First-principles data

## hexagonal HgPdLa in No. 189, r²SCAN geometry
PBEsol results
mean Fermi velocity: 4.05 ×10⁵ m/s

## V_O near an interface of HfO₂/SiO₂/Si(110), 3.5 Å into the amorphous HfO2 from interface 2, the first interface of SiO2 with HfO2, at a site bonded to 3 Hf, Fermi level at the VBM of Si, against O2 molecules
r²SCAN results
remark: one site in one model; a nearby site is lower; a lower state of another sort isn't counted; not checked against measurements
formation energy (charge 0): 6.80 eV

## free-standing (100) slab of polar orthorhombic (Pca21) Hf₀.₅Zr₀.₅O₂ with 2 cation layers, polar axis: c, ordering: alternate Hf and Zr planes, adsorbate loading per face: 2 H₂O per 26 Å²
one-shot HSE06 on r²SCAN+rVV10 orbitals and geometries results
remark: the same calculation in r2SCAN+rVV10 missed its lab check
surface energy (mean of both faces, relative to the crystal and free H2O at 0 K): 0.0 J/m2

## bare W(110) slab, (1,3-cyclohexadiene)(p-cymene)ruthenium adsorbed, 1.13 nm² supercell
r²SCAN+rVV10 results
remark: crowded by its periodic images; the adsorbed molecule has a nearly broken bond
molecular adsorption energy (negative if bound): -4.72 eV

## single oxygen vacancy with an added NH unit near the amorphous SiO₂/amorphous InGaZnO₄ heterointerface, at a depth of 5.6 Å in amorphous SiO₂ from interface 1
HSE06 results
remark: one site in one model
net spin moment (charge state +1): 1 μB
largest Hirshfeld spin of one atom, on N (charge state +1): 0.81 μB

## bare Mo(110) slab, reaction [C2H5O]* + Mo(cht)(CO)3 → [C2H5O]Mo(cht)(CO)2* + CO (Mo(cht)(CO)3 = tricarbonyl(cycloheptatriene)molybdenum) at a full inhibitor layer of ethanol (bound by EtOH → C2H5O* + ½ H2; 5.9 per nm²), less one molecule per cell,, 1.54 nm² supercell
rev-vdW-DF2//r²SCAN+rVV10 results
remark: not checked against measurements; from a constrained structure, not a true saddle; the reference layer relaxed to a lower form; the top may be a constrained point on the way into the layer
transition-state energy (relative to the separated reactants): 1.11 eV

## unimolecular decomposition of CH₂=CHCN to CHCHCN + H in the gas phase, parent molecule: acrylonitrile
B2GP-PLYP-D3(BJ)//ωB97X-D3(BJ) results
remark: not checked against measurements
bond dissociation energy at 0 K: 4.79 eV

## HfF₄(s) in C2/c, etch reaction HfF4(s) + 4 CH4(g) → Hf(CH3)4(g) + 4 HF(g)
ωB97M-V//r²SCAN+rVV10 results
remark: only r2SCAN+rVV10 has a lab check's verdict
overall reaction energy per atom removed: 12.35 eV

## amorphous In-Ga-Zn oxide (In:Ga:Zn = 10:1:1), In atom (bonded to 6 O; to 5 O without the defect; 2.56 Å from the defect) at interstitial H (charge -1; as a hydroxyl; nearest metals In at 2.6 Å, Ga at 2.7 Å, In at 2.7 Å, In at 2.7 Å and In at 2.8 Å)
HSE06 on r²SCAN geometries results
remark: such values missed their lab check, which had only other elements; a learned potential made the glass; it may ionize in a larger cell; metals trap two of the electrons, and in HSE06 such forms are almost never as stable as charge +1
quadrupole coupling C_Q of ¹¹⁵In: -179 MHz

## o-Hf₀.₅Zr₀.₅O₂ layer with TiN(111) contacts on both sides and a surplus of 5.6 O atoms per nm², N atom (bonded to 5 Ti at 2.00 to 2.15 Å; 2.1 Å from the defect's centre; 1.1 Å into the electrode from the electrode's outer plane that the polarization points towards) (the higher in binding energy of 2 such) at a Ti vacancy (in the electrode's outer plane that the polarization points towards) in a stack
PBEsol ΔSCF on r²SCAN geometries results
remark: atoms' shifts narrowly missed their lab check; one small model of the interface; the oxide has a head-to-head domain wall
core-level N 1s binding energy (from the Fermi level, calibrated to one measured line): 397.17 eV
core-level N 1s binding-energy shift (relative to the mean line inside the electrode without the defect): -0.06 eV
initial-state part of the N 1s shift (relative to the mean line inside the electrode without the defect): -0.13 eV
final-state (screening) part of the N 1s shift (relative to the mean line inside the electrode without the defect): 0.07 eV

## cubic scandium trialuminide in No. 221, random distribution of interstitial hydrogen, concentration of 12.0 per 100 lattice sites, initially placed at the site identified by a DFT search
PBEsol results
remark: the interstitials may not be on their most stable site
root-mean-square displacement of the atoms from their lattice sites: 0.08 Å
largest principal strain against the perfect crystal at equal volume (in any cell, uncertain by up to 2 points): 0.3 %
mean number of Al neighbors of an interstitial: 2.4
mean number of Sc neighbors of an interstitial: 2

## 4H-silicon carbide in No. 186, Sc substitutional on Si, 4H, Si(k) site, q = -1, defect concentration 1×10²⁰ cm⁻³, T = 300 K, RTA, free-carrier scattering neglected
r²SCAN + T-matrix and Boltzmann transport results
remark: this method missed its lab check on dopants that give free carriers; the defect's scattering is probably a little low
phonon frequency (below which 50% of the heat is carried): 2.7 THz
phonon mean free path (below which 50% of the heat is carried): 1400 nm

## aluminum–cesium neutral-atom pair in isolation, spin-polarized (unrestricted), lowest state found
scalar-relativistic r²SCAN results
expectation value of S² (0.6 Å apart): 2.01
expectation value of S² (0.7 Å apart): 2.06
expectation value of S² (0.8 Å apart): 6.01
expectation value of S² (0.9 Å apart): 6.01
expectation value of S² (1 Å apart): 6.00
expectation value of S² (1.1 Å apart): 2.03

## magnesia, C substitutional on O, charge -2, Oh symmetry, local vibrational mode: the only one, 3-fold degenerate
r²SCAN results
share of the mode's kinetic energy (on a Mg 2.06 Å from the defect's C, the 6th highest in share of 6 such): 0.02

## amorphous multicomponent oxide with In, Ga and Zn cations in a mole ratio of 5:1:3, Zn atom (bonded to 4 O; 3.92 Å from the defect) at an O vacancy (charge 0; the missing O was bonded to 3 In and 1 Zn; nearest metals Zn at 1.6 Å, In at 2.0 Å, In at 2.2 Å, In at 2.4 Å and In at 3.6 Å)
r²SCAN results
remark: not checked against measurements; a learned potential made the glass; it may ionize in a larger cell; with the core hole its sign may differ
initial-state Zn 1s binding-energy shift (relative to its element's mean in the defect-free film): 0.26 eV
initial-state Zn 1s binding-energy shift (relative to the same atom without the defect): 0.16 eV

## near-interfacial V_O in Si₀.₇₅Ge₀.₂₅(001)/SiO₂/HfO₂ (Si₀.₇₅Ge₀.₂₅ pseudomorphic to Si), 2.6 Å into the amorphous SiO2 from interface 1, the upper (001) face of Si0.75Ge0.25 against SiO2, total charge 0, reaction: among the atoms of Si-Si + H2, a step that breaks H-H and forms Hf-O, Si-H and Si-H
r²SCAN+rVV10 results
remark: one path at one site in one model; the reactants have a lower arrangement; not checked against measurements
energy of the initial state relative to the neutral site alone and H2 in the gas: 0.13 eV

## ZrO₂ (amorphous) between the (111) faces of two platinum electrodes, Zr atom (bonded to 6 O at 2.00 to 2.27 Å; 3.9 Å into the amorphous ZrO2 from the electrode's outer plane) in a stack
r²SCAN ΔSCF results
remark: atoms' shifts narrowly missed their lab check; one small model of the interface; the oxide's binding energies are probably too high
difference of the Zr 3d binding energy from that of gaseous ZrF4 (the solid's counted from the Fermi level, and the gas's from the vacuum level): -9.66 eV

## hydrogen adatom on NH-precovered rhodium (111) (7.9 × 10¹⁴ NH per cm²), surface cell area 1.01 nm²
rev-vdW-DF2 results
shortest bond from adsorbate H to surface Rh: 1.82 Å

## α-aluminium oxide in No. 167, C substitutional on Al, charge +2, spin 1/2, about C1 symmetry, nucleus: Al with 6 O at 1.83 to 1.97 Å, 1.86 Å from the atom with the most spin
HSE06 results
remark: the isotropic part lacks core polarization
principal ²⁷Al hyperfine value (smallest in size): -23.8 MHz
principal ²⁷Al hyperfine value (middle in size): -26.9 MHz
principal ²⁷Al hyperfine value (largest in size): -27.6 MHz

## Si:Hf₀.₅Zr₀.₅O₂, tetragonal P42/nmc, 3.12% cation-site substitution with 3.12% O-site vacancies that are not charge-compensated, fully relaxed, single Zr₁₆Hf₁₅SiO₆₂ SQS
r²SCAN+rVV10 results
mean Bader charge of Si: 3.30 e
mean Bader charge of Hf: 2.73 e
mean Bader charge of Zr: 2.55 e
mean Bader charge of O: -1.37 e

## fluorinated β-Ga₂O₃(010) with 11.6×10¹⁴ F/cm², ligand transfer F* + TiCl4 → Cl* + TiFCl3, which hands Cl to a top Ga atom (originally bonded to 3 F and 2 O; already with 1 Cl in place of as many F), 1.37 nm² surface cell
rev-vdW-DF2//r²SCAN+rVV10 results
remark: r2SCAN+rVV10 missed its lab check on barriers; a higher saddle may lie on the way; a lower path may exist; the surface is metastable, as it has a lower form
activation barrier (from the adsorbed state): 0.72 eV
transition-state energy (relative to the separated reactants): -0.26 eV
reverse barrier (from the adsorbed products): 0.65 eV

## B₂H₆/amorphous InGaZnO₄ adsorption system with a bare substrate, coverage 0.86 per nm², reacted: split into B2H5 (on O) and H (on O), 1 B-H bond opened
r²SCAN+rVV10 results
remark: not checked against measurements; electrons probably enter the slab's conduction band, so it's sensitive to the cell and method; one small patch, and a learned potential made the glass; other products may be lower
reactive adsorption energy from the gas (negative if exothermic): -1.24 eV

## hydrogenated amorphous Si network (H₁₂Si₁₀₈) in which 10% of the atoms are H, one HCl molecule, at one cell's bottleneck, in a ring of 16 Si atoms, centred 1.29 Å from the nearest atom of the undisturbed glass, closest contact H to H 1.34 Å, at the transition state
r²SCAN+rVV10 results
remark: a learned potential made the glass; for the intact gas, which may also react with the glass
Bader charge of the molecule: -0.10 e
bond length in the molecule: 1.318 Å
largest displacement of an atom of the glass: 0.94 Å
strain energy of the glass: 1.17 eV

## the gas-phase dissociative ionization e⁻ + SiF2ClBr → SiF2Cl⁺ + Br + 2 e⁻
B2GP-PLYP-D3(BJ)//ωB97X-D3(BJ) results
remark: not checked against measurements
thermochemical threshold energy at 0 K: 12.62 eV